Computed values

| Crystal | Space group | Method | Result |
|---|---|---|---|
| hexagonal BaNdO(BO3) | No. 187 | r²SCAN | formation energy -3.23 eV/atom |
| RaHBr | Pnma | r²SCAN | net magnetic moment μ 0.00 Bohr magnetons per atom |
| trigonal SrAlSiH | No. 156 | phonons at Γ and the response to a field (r2SCAN) | static dielectric constant used in AMSET 17.3; effective polar phonon frequency in energy units 38 meV |
| trigonal V2Re2OsSi | No. 164 | r²SCAN | net magnetic moment μ 0.00 Bohr magnetons per atom |
| cubic terbium dihydride (TbH2) | No. 225 | PBEsol, fully quasi-harmonic | mean linear thermal expansion coefficient at 300 K (full QHA, PBEsol) 6.8 10⁻⁶/K |
| cubic ZrOSe | No. 198 | r2SCAN+rVV10 | cell volume per atom 16.5 Å³/atom |
| Li2Si7O15 | Aem2 | r2SCAN+rVV10 | cell volume per atom 12.7 Å³/atom |
| monoclinic Nb2TeI3 | No. 12 | r2SCAN+rVV10 | density 6.35 g/cm^3; cohesive energy 4.00 eV/atom |
| trigonal BaInGe | No. 156 | r²SCAN | cell volume per atom 31.8 Å³/atom |
| rhombohedral YNi2ScO6 | No. 146 | r2SCAN+U | zone-center phonon frequency shift due to spin-phonon coupling 111 cm-1; min ω_opt(Γ) over both magnetic orders 172 cm-1 |
| tetragonal Ba2NbO2F4 | No. 139 | r2SCAN+rVV10 | plasma energy (minimum over polarisation directions) 0.03 eV; integrated solar absorptance A_sol of an optically flat surface 69 %; −Re(ε)/Im(ε) at a wavelength of 633 nm 0.00; power reflection coefficient at 633 nm 3 %; T_vis (daylight, 10 nm thick film) 99 % |
| rock-salt thorium monoselenide | - | GGA-PBEsol | resistivity of a square wire of width 8 nm at 300 K 22.6 μΩ-cm |